[LAK on r2SCAN geometries] amorphous InGaZnO4, O atom (neighbours Ga at 1.89 Å (which has 4 O), Ga at 2.04 Å (5 O), Zn at 2.08 Å (4 O), Zn at 2.16 Å (4 O); 3.71 Å from the defect) at an O vacancy (charge +2; the missing O was bonded to 1 Ga and 2 Zn; nearest metals Zn at 2.3 Å, Zn at 3.0 Å, Ga at 3.4 Å, Zn at 3.5 Å and Ga at 3.6 Å) (remark: such values missed their lab check; a learned potential made the glass; includes a lasting rearrangement of the glass; the sign means little, as η is near 1): quadrupole coupling C_Q of ¹⁷O = 2.52 MHz, field-gradient asymmetry η = 0.83
[rev-vdW-DF2] α-cristobalite SiO2(101) with 4.9 single silanols per nm², band of the bend of OH bonded to Si (mixed with the Si-O stretch of OH bonded to Si; the lower in wavenumber of 2 such; one mode per cell) at the reacting site after the step Hf-O-H* + SiCl4 → Hf-O-SiCl3* + HCl (earlier: HfCl4 binds at O-H and loses Cl as HCl, then H2O replaces the grafted group's Cl with OH, releasing HCl (three times)), 1.6 nm² cell (remark: such values missed their lab check in r2SCAN+rVV10; the product may have lower forms): harmonic wavenumber = 881 cm-1
[RPBE on rescaled rev-vdW-DF2 geometries] B in place of one Ru atom 2.1 Å below the Ru(0001) surface (remark: the same calculation in rev-vdW-DF2 missed its lab check on pure metals): substitution energy (B taken from gaseous BH3 minus 3/2 H2, Ru returned to solid Ru) = 0.76 eV, segregation energy (from the like site 4.2 Å deep, negative if this site is favored) = -0.37 eV
[DD-PBE0 on HSE06 geometries] monoclinic HfO2 (P21/c), N on O's site next to interstitial H, charge +1, spin 1/2, on the O site with 3 Hf at a mean 2.08 Å, about C1 symmetry, nucleus: Hf with 6 O at 2.05 to 2.24 Å and 1 N at 2.17 Å, 2.17 Å from the atom with the most spin (remark: this charge is never the stable one): net spin on the atom (in its Voronoi cell) = -0.010 electrons